According to HSE06-D3(BJ)//r2SCAN+rVV10, the etch reaction InF3(s) + Hacnac(g) → InF2(acnac)(g) + HF(g) (acnac = 4-iminopent-2-en-2-olate) of bulk InF3 crystal [R-3c] (remark: only r2SCAN+rVV10 has a lab check's verdict) has an overall reaction energy per removed atom of 2.35 eV. At the HSE06-D3(BJ)//r2SCAN+rVV10 level, the reaction Mn* + 2 Cl* + 2 iPrOH(g) → Mn vacancy + Mn(OiPr)2(g) + 2 HCl(g) at a top Mn atom (originally bonded to 5 Cl) on MnCl2 surface with (10-14) orientation (1.58 nm² slab cell) (remark: r2SCAN+rVV10 missed its lab check on which materials etch) shows an overall reaction energy per removed atom of 4.85 eV. At the rev-vdW-DF2//r2SCAN+rVV10 level, the reaction Co* + 2 Cl* + en(g) → CoCl2(en)(g) (en = ethylenediamine) at the added Co atom (originally bonded to 4 Cl) on CoCl2(10-14) with one added CoCl2 unit (1.49 nm² cell) (remark: not checked against measurements; its electronic state is in doubt) shows an overall reaction energy per removed atom of -0.67 eV. At the r2SCAN+rVV10 level, the reaction Hf* + 4 F* + 2 iPrOH(g) → Hf vacancy + HfF2(OiPr)2(g) + 2 HF(g) at a top Hf atom (originally bonded to 6 F; already out on the surface, 6.3 Å from its lattice site) on fluorine-terminated m-HfO2(-111) with a F surface density of 18.3 nm⁻² (restructured surface, 1.31 nm² supercell) (remark: this method missed its lab check on which materials etch; the surface has many rebuilt forms, and lower ones may exist; the surface is metastable, as it has a lower form) shows an overall reaction energy per removed atom of 3.34 eV.